Computed values

Stillinger-Weber (force field) gives Cd₅STe₄ (space group No. 160) (under uniaxial strain of -1.6% in the [11̄00] direction) a lowest optical phonon at the zone centre (negative if imaginary) of 31.65 cm⁻¹. PET-OMAD-S (machine-learned potential) gives Sc2In2GaN5 (space group R-3m) an elastic constant C44 of 77.73 GPa, a Poisson's ratio (Hill average) of 0.297, a longitudinal speed of sound in a polycrystal of 6.802 km/s, a transverse speed of sound in a polycrystal of 3.656 km/s and an elastic Debye temperature of 540.7 K. PET-OMat-S (machine-learned potential) predicts that zinc silicon nitride (ZnSiN₂) (space group No. 160) has a volume of 11 Å³/atom. HISS+SOC predicts that ScKO₂ (space group No. 194) has a calculated smallest direct gap of 6.940 eV. HISS predicts that ScZrIn (space group I4mm) has a calculated band gap of 0.0 eV. MS-PBEl gives ZnAg₃ (space group No. 221) a density of states within about 0.2 eV of the Fermi level of 0.265 states/eV per atom and a mean Fermi velocity of 12.00 10⁵ m/s. DFT (LDA) gives TlAsF6 (space group R-3m) (on the lattice of TlSbF6) a calculated smallest direct gap of 4.359 eV. r2SCAN+rVV10 predicts that Co5IrNi2Si4 (space group I-42m) has a volume of 12 Å³/atom.